r²SCAN run on Ti₄IrPd (#123) finished: mean Bader effective charge QB of Ti = 0.81 e, mean Bader effective charge QB of Ir = -1.81 e, mean Bader effective charge QB of Pd = -1.44 e